Computed values

HfCl4 adsorbed on bare monoclinic HfO2(-111), coverage 0.76 per nm², intact; r²SCAN+rVV10 (remark: partly dissociated, with a bond stretched by over 18%); shortest Cl_ads–Hf_surf bond distance: 2.73 angstrom; shortest Hf_ads–O_surf bond distance: 1.99 angstrom; largest Δd(Hf-Cl) on adsorption: 0.452 angstrom